Simulation summary

Crystal	System	Functional	Remark	Result
loss of one H atom from adsorbed CH₃C(CH)C(CH₂)CH₃ to the Ru(0001) surface, leaving CH₃C(C)C(CH₂)CH₃* and H*	-	harmonic transition-state theory on optB88-vdW//rev-vdW-DF2	the same calculation in rev-vdW-DF2 missed its lab check on barriers	lg(k_fwd/s⁻¹) at 200 °C 11.2; lg(k_fwd/s⁻¹) at 300 °C 11.6; lg(k_fwd/s⁻¹) at 400 °C 11.8; log10 kb (s⁻¹ per site, unit coverages) at 300 °C 8.1
the reaction BOC(CH3)(CHC(CH3)(O))* → acac* + B* on Rh(111)	acac: acetylacetonate	harmonic transition-state theory on rev-vdW-DF2	this method missed its lab check on barriers; a much lower path may exist	lg(k_fwd/s⁻¹) at 200 °C -3.5; lg(k_fwd/s⁻¹) at 300 °C -0.6; lg(k_fwd/s⁻¹) at 400 °C 1.4; log10 kb (s⁻¹ per site, unit coverages) at 300 °C 8.1
BH₃* + F* → BH₂* + HF* on Mo(111)	-	harmonic transition-state theory on optB88-vdW//rev-vdW-DF2	the same calculation in rev-vdW-DF2 missed its lab check on barriers	log10 of the site-normalized forward rate constant in s⁻¹ at unit coverages, 200 °C -1.3; log10 of the site-normalized forward rate constant in s⁻¹ at unit coverages, 300 °C 1.2; log10 of the site-normalized forward rate constant in s⁻¹ at unit coverages, 400 °C 3.0; log10 kb (s⁻¹ per site, unit coverages) at 300 °C 12.5
reaction Ir(cyclo[CCH2CH2CHCHCH2CH2CH])(EtCp)* → Ir(EtCp)* + cyclo[CCH2CH2CHCHCH2CH2CH]* on Ir(211)	-	harmonic transition-state theory on r2SCAN+rVV10//rev-vdW-DF2	the same calculation in rev-vdW-DF2 missed its lab check on barriers; the barrier may be far too high, as the path may not begin at the reactant's lowest pose; only an estimate, as no saddle converged	lg(k_fwd/s⁻¹) at 200 °C -12.3; lg(k_fwd/s⁻¹) at 300 °C -7.4; lg(k_fwd/s⁻¹) at 400 °C -4.0; log10 kb (s⁻¹ per site, unit coverages) at 300 °C -12.2
elementary step SiHCl* → SiH* + Cl* on the Ru/Si-terminated (110) surface of RuSi in the CsCl structure type	-	harmonic transition-state theory on r2SCAN+rVV10//rev-vdW-DF2	the same calculation in rev-vdW-DF2 missed its lab check on barriers; the saddle has no imaginary mode on a rigid slab	lg(k_fwd/s⁻¹) at 200 °C 6.5; lg(k_fwd/s⁻¹) at 300 °C 7.6; lg(k_fwd/s⁻¹) at 400 °C 8.3; log10 kb (s⁻¹ per site, unit coverages) at 300 °C 11.9
reaction Co(EtCp)* → Co(cyclo[C(CHCH3)CHCHCHCH])* + H* on Al/Co-terminated CoAl(110)	-	harmonic transition-state theory on r2SCAN+rVV10//rev-vdW-DF2	the same calculation in rev-vdW-DF2 missed its lab check on barriers; the energy of spin polarization is rev-vdW-DF2's; the program warned about an electronic state; the slab's lower magnetic state isn't used	lg(k_fwd/s⁻¹) at 200 °C 6.5; lg(k_fwd/s⁻¹) at 300 °C 7.6; lg(k_fwd/s⁻¹) at 400 °C 8.4; log10 kb (s⁻¹ per site, unit coverages) at 300 °C 3.0
the reaction SiH2CH3* → CH3* + SiH2* on Si-terminated PtSi(011) (axes b < a < c)	-	harmonic transition-state theory on rev-vdW-DF2	this method missed its lab check on barriers	lg(k_fwd/s⁻¹) at 200 °C -0.1; lg(k_fwd/s⁻¹) at 300 °C 2.0; lg(k_fwd/s⁻¹) at 400 °C 3.5; log10 kb (s⁻¹ per site, unit coverages) at 300 °C -0.4
SiCl₂CH₃* dissociation into CH₃* and SiCl₂* on Co(0001)	-	harmonic transition-state theory on r2SCAN+rVV10//rev-vdW-DF2	the same calculation in rev-vdW-DF2 missed its lab check on barriers	lg(k_fwd/s⁻¹) at 200 °C 3.2; lg(k_fwd/s⁻¹) at 300 °C 4.7; lg(k_fwd/s⁻¹) at 400 °C 5.8; log10 kb (s⁻¹ per site, unit coverages) at 300 °C 6.9